Task: estimate the PBEsol on HSE06 geometries result for a vacancy on the oxygen sublattice in sinoite (disilicon dinitride oxide) (charge -1, spin 1/2, about C1 symmetry, nucleus: Si with 1 O at 1.63 Å and 3 N at 1.72 to 1.74 Å, 4.85 Å from the atom with the most spin) (remark: the isotropic part lacks core polarization).
Answer: isotropic ²⁹Si hyperfine coupling a -57.5 MHz and axial ²⁹Si hyperfine coupling b (A∥ = a + 2b) -1.98 MHz

Q: What does r²SCAN + Boltzmann transport with a constant mean free path give for LaAuIn (P-62m) (cell and coordinates from the r²SCAN meta-GGA) (remark: not checked against measurements)?
A: The transverse orbital magnetoresistance Δρ/ρ (averaged over three axes, with field times mean free path at 100 T nm) is 0.63 %, the transverse orbital magnetoresistance Δρ/ρ (averaged over three axes, with field times mean free path at 1000 T nm) is 28 %, the longitudinal orbital magnetoresistance Δρ/ρ (averaged over three axes, with field times mean free path at 100 T nm) is 0.21 % and the longitudinal orbital magnetoresistance Δρ/ρ (averaged over three axes, with field times mean free path at 1000 T nm) is 8.3 %.